According to r²SCAN + SOC, TlYBi2O6 [R3] has a spin-splitting energy ΔE (VB) of 0.00 meV, a magnitude of the conduction-band spin splitting of 130 meV and a spin-splitting parameter α of the conduction band of 0.56 eV Å.
According to DFT-r2SCAN, La$_4$Sn$_5$Si$_2$ [P2/m, No. 10] has a CIELAB lightness L* of 77, an a* value of 1, a b* (CIELAB color) of 1 and a colour coordinate C* (CIELAB) of 2.
At the DFT-r2SCAN level, Pu$_2$O$_5$ [C2/c, No. 15] shows a hole eff. mass (c direction) of 1.2 m_0, a hole effective mass along the b axis of 1.2 m_0 and a hole effective mass along a* of 4.6 m_0.
According to r²SCAN+rVV10, C$_{10}$H$_9$NO$_2$Se [P$\bar{1}$, No. 2] has an average Bader volume of C of 9.3 Å^3, an average Bader volume of H of 6.2 Å^3, an average Bader volume of O of 16.9 Å^3, an average Bader volume of N of 11.4 Å^3 and an average Bader volume of Se of 26.0 Å^3.
At the r²SCAN+rVV10 level, C$_4$H$_7$N$_5$O$_2$ [P2$_1$/c, No. 14] shows a minimum H–N interatomic distance of 1.01 Å, a minimum C–H interatomic distance of 1.09 Å, a minimum C–N interatomic distance of 1.31 Å and a minimum C–O interatomic distance of 1.33 Å.
According to DFT-r2SCAN, Ca$_2$YCu$_2$ [P4/mbm, No. 127] has an Im ε$_{inter}$ at ħω = 3 eV of 5.8 and an Im ε$_{inter}$ at ħω = 5 eV of 3.5.
At the DFT-r2SCAN level, V4AlC2 [Cmcm] shows a plasma frequency ω$_p$ of 3.03 eV, a √⟨v_F²⟩ of 2.74 ×10⁵ m/s, a ρ·λ of 15.4 ×10⁻¹⁶ Ω m², a lowest plasma frequency ω$_p$ of 2.06 eV, a largest intraband plasma frequency of 3.85 eV and a ρλ product along the best axis of 9.63 ×10⁻¹⁶ Ω m².
According to DFT-r2SCAN, La$_{15}$Ge$_9$O [P6$_3$mc, No. 186] has a magnetic polarization J of 0.043 T and a DOS spin polarization at E$_F$ of 20 %.
At the DFT-r2SCAN level, Li$_2$UGeSe$_4$ [P2/m, No. 10] shows a conduction-band density-of-states effective mass of 4.3 m_0, a 300 K effective density of conduction-band states N$_C$ of 2.2e+20 per cm³, a spacing of the two lowest conduction bands in the spin channel of the CBM of 0.15 eV, a hole effective mass m$_p$* of 1.6 m_0, a hole DOS mass m$_{dh}$ of 4.4 m_0 and a 300 K effective density of valence-band states N$_V$ of 2.3e+20 per cm³.
According to r²SCAN+U shifted to the HSE06 gap, Ca$_2$WMoO$_6$ [P2$_1$/c, No. 14] has a static refractive index n(0) of 2.35, an electronic dielectric constant of 5.55, an index of refraction n for 589 nm light of 2.52, a long-wavelength birefringence of 0.090, an optical birefringence at 589 nm of 0.579 and a direct absorption onset at α = 1 μm⁻¹ of 1.59 eV.
According to DFT-r2SCAN, CaPd$_3$Cu$_2$ [P6/mmm, No. 191] has a n(Pd 4d) per atom summed over filled states of 9.5, a Pd 4d-band center vs. E$_F$ (occupied states) of -2.69 eV, a n(Cu 3d) per atom summed over filled states of 9.8 and a Cu 3d-band center vs. E$_F$ (occupied states) of -2.33 eV.
According to DFT-r2SCAN, CaYRhAg [P4mm, No. 99] has a hyperbolic bandwidth of 0.00 eV and an average interband ε₂ between 800 and 2500 nm of 27.